DFT results

Sn2In3Mg (#65), (010) face, film thickness 7.1 Å
functional: HSE06
remark: doubtful
N(E) within ~0.2 eV of EF: 0.485 states/eV per atom

Sc6Ga2O (Fm-3m)
functional: AM05
N(E) within ~0.4 eV of EF: 0.991 states/eV per atom

KAuSe (Cmcm), (010) surface, 12.2 Å film
functional: HSEsol
E_vac − E_CBM: 2.2 eV

CaZnP (C2/m), (001) surface, 12.5 Å film
functional: PBEsol
valence band maximum below the vacuum level: 3.0 eV

Cu2Au3Sn (P1)
functional: r²SCAN
remark: doubtful: the cell and its end members may not have kept one structure
ΔE_mix vs. R32 Au5Sn and R32 Cu5Sn: -11.17 meV atom⁻¹

CdSnBi2 (I-42d)
functional: PET-OMAD-S (machine-learned potential)
average volume per atom: 37 Å³ per atom

MoEuO4Cl (#12), neutral missing europium atom (v_Eu), 28-site supercell, all Δμ = 0 relative to the elemental phases
functional: PBEsol
ΔEf: 10.7 eV

Ag3Te (#194)
functional: HISS
calculated Eg: 0.0 eV

CdMg2Se3 (#9), (010) face, film thickness 12.7 Å
functional: PET-OMAD-S+D3(BJ) (machine-learned potential)
surface energy: 0.6 J m-2

InSr5Ge2 (#69), neutral missing strontium atom (v_Sr) (14-fold site), 32-site supercell, all Δμ = 0 relative to the elemental phases
functional: r2SCAN+D3(BJ)-ATM
ΔEf: 1.7 eV

VGaO4 (#63), germanium dopant on a gallium site (Ge_Ga), 1 of 6 replaced
functional: WC
remark: doubtful: it includes the strain energy of another functional's geometry
substitution energy E_sub: 2.1 eV

Pb2CaTe3, slab model of the (010) surface, thickness ≈ 10 Å, Zn substituted for the outermost Ca
functional: SCAN+rVV10
E_vac − E_CBM: 4.6 eV

TiCr2Ag2Se6 (#162), (10-10) face, film thickness 16.3 Å
functional: r²SCAN
maximum site-projected spin moment: 3.065 Bohr magnetons

Al3InP4 (#160), neutral lithium interstitial (Li_i), supercell size: 32 atoms
functional: HSE06
calculated widest gap in the density of states around EF: 1.788 eV
calculated energy gap between occupied and unoccupied states: 0.000 eV

Co5FeMn6 (#71)
functional: MEAM (force field)
softest optical mode frequency at q = 0 (negative if unstable): -27.12 cm^-1

Au2SrBa4O8 (#139), neutral missing barium atom (v_Ba), 60-site supercell, all Δμ = 0 relative to the elemental phases
functional: HSE06
remark: doubtful: it includes the strain energy of another functional's geometry
ΔEf: 6.4 eV

MnLiKCl6 (#149)
functional: EV93
total magnetic moment per atom: 0.3 μ_B/atom

Mo7Ta (#123), neutral missing molybdenum atom (v_Mo) (site 4 of 4), supercell size: 32 atoms
functional: r²SCAN
N(E) within ~0.4 eV of EF: 0.556 states/eV per atom

Ti2V2O7 (#12), (010) face, film thickness 8.6 Å
functional: HSE06
maximum site-projected spin moment: 1.663 Bohr magnetons

InAg2AuSc4 (#166)
functional: r2SCAN+SOC
N(E) within ~0.4 eV of EF: 0.737 states/eV per atom

AuAg2InSn (Fmm2)
functional: WC
calculated Eg: 0.0 eV

Ga2Zn2Pt2Mg (#166), neutral hydrogen interstitial (H_i), supercell size: 28 atoms
functional: r2SCAN-L
N(E) within ~0.4 eV of EF: 0.274 states/eV per atom

GaIn2Cu3Se6 (#5)
functional: r²SCAN
ΔEf: -0.6 eV atom⁻¹

Cd3MgSe4 (#156), neutral missing magnesium atom (v_Mg), supercell size: 32 atoms
functional: LDA
calculated widest gap in the density of states around EF: 0.664 eV
calculated energy gap between occupied and unoccupied states: 0.000 eV

MoNb4HfN6 (#146)
functional: PBEsol
K0: 335 GPa

HgCd4S3Se2 (#44)
functional: PBEsol
ΔEf: -0.5 eV atom⁻¹

PtCoO4 (#109)
functional: PBEsol+U
N(E) within ~0.4 eV of EF: 0.462 states/eV per atom
spin polarization near EF: 16.49 %
maximum site-projected spin moment: 1.760 Bohr magnetons

AgYS2 (#12), (110) face, film thickness 11.5 Å
functional: TASK
E_vac − E_CBM: 2.3 eV

CoCu (R-3m), (10-11) surface, 8.5 Å film
functional: PBEsol
N(E) within ~0.2 eV of EF: 0.737 states/eV per atom
spin polarization near EF: -53.11 %
maximum site-projected spin moment: 1.694 Bohr magnetons

AgSrO2 (#123), neutral missing oxygen atom (v_O), supercell size: 32 atoms
functional: MS-B86bl
N(E) within ~0.4 eV of EF: 0.148 states/eV per atom

NbZr2HfN4 (#123), titanium dopant on a zirconium site (Ti_Zr), 1 of 8 replaced
functional: TM
N(E) within ~0.4 eV of EF: 0.341 states/eV per atom

Hf3GeO8 (I-42m), Lu substituting for Hf (8-fold site), 1 in 12
functional: r2SCAN+D3(BJ)
substitution energy E_sub: 2.6 eV